Formula  Space group  System  Theory  Result
Cu2HgSiO4  No. 31  -  HSE06  calculated bandgap 0.41 eV
ZnBeSe2  No. 122  -  HSE06  calculated minimum direct energy gap 3.58 eV
W5Al2B4  No. 71  -  r2SCAN  mean atomic volume 11.5 A^3/atom
MgCoAlO4  Imma  -  r2SCAN  shear modulus of elasticity 96 GPa; elastic modulus (E) 250 GPa
TiZnGa2  Pmma  (001) surface  r2SCAN  workfunction 4.06 eV
Li4C24O15N4H24Te  No. 1  -  r²SCAN+D4  magnetic moment per atom 0.00 Bohr magnetons per atom
ScTaO4  No. 119  -  HSE06  calculated minimum direct energy gap 4.56 eV; calculated E_gap with SO coupling 4.26 eV
Na3VO4(110) surface  No. 31  -  r2SCAN  E_vac − E_VBM 5.13 eV
Cu6InO8  Fm-3m  (331) surface  r2SCAN  surface energy σ 0.97 J/m²
Pd3AgSn4  P63/mmc  -  r2SCAN  magnetic moment per atom 0.00 Bohr magnetons per atom
ThPd2Si2  No. 139  -  r2SCAN  mean atomic volume 17.9 A^3/atom
Rb2PaTaO6  No. 225  -  HSE06  calculated minimum direct energy gap 4.81 eV; calculated E_gap with SO coupling 4.65 eV
Pt6PbSn  No. 139  -  r2SCAN  magnetic moment per atom 0.00 Bohr magnetons per atom
ordered YTe0.5Se0.5  No. 166  -  r²SCAN+rVV10  mean atomic volume 26.3 A^3/atom
Li2Ca6Mg3ZrS12  C2  -  r²SCAN+rVV10  ionisation energy of a hydrogen-like donor 135.3 meV; effective donor Bohr radius aD 4.3 Å; static dielectric constant for point-charge screening 13.1
Li2ZrN2  P-3m1  -  r2SCAN  ρ 4.37 g/cm³; cohesive energy (E_coh) 5.00 eV per atom